DFT results

optB88-vdW predicts that tetragonal AlLiSe4Zn2 (I-42m) has a calculated band gap of 1.92 eV.
MGGAC predicts that trigonal Hf2Se4SnTe2 (P3m1) has a calculated band gap of 0.00 eV.